With r2SCAN+rVV10, we obtain for (Ga, Sb) co-doped anatase TiO2 (1 Ga_Ti + 1 Sb_Ti in 16 f.u.) (lowest arrangement found, stress-free, space group Pm) (remark: not checked against measurements) a max. O displacement from ideal site of 0.04 Å.

With r2SCAN+rVV10, we obtain for perovskite (BaTiO3)_8 containing 1 substitutional Pb at Ba positions (stress-free, space group R3m) (remark: not checked against measurements) a max. O displacement from ideal site of 0.04 Å.